Computed values

Compound	Symmetry	Theory	Remark	DMFT luminous transmittance of a 10 nm thick metallic film [%]	Energy gap of the paramagnetic phase in the DMFT optical-response calculation [eV]	DMFT optical spectral weight below 0.5 eV relative to band theory [%]	Optical absorption coefficient α at λ = 5000 nm (DMFT) [per μm]	Reflectance at a wavelength of 5000 nm from dynamical mean-field theory [%]	DMFT solar absorptance of a flat surface [%]
manganese cobalt silicide Mn3CoSi4	R3	r2SCAN+DMFT at 600 K with a fixed double counting	-	29	0.0	99	15.2	72	53.2
NdCo2In intermetallic	Pmma	r2SCAN+DMFT at 600 K with a fixed double counting	4f levels left out	23	0.0	88	30.7	86	37.9
iron gallium germanide Fe3GaGe2	P6/mmm	r2SCAN+DMFT at 600 K with a fixed double counting	-	28	0.0	64	29.0	82	46